Computed values

compound & symmetry & case & functional & lowest optical phonon frequency at Γ (imaginary shown as negative) [cm⁻¹] \\
\hline
tungsten zirconium nitride WZr₇N₈ & #164 & - & PET-OMat-S (machine-learned potential) & 81.59 \\
ordered Sn₀.₂₅Si₀.₇₅ & #31 & in the GeSi₃ lattice & SevenNet-0 (machine-learned potential) & 60.75 \\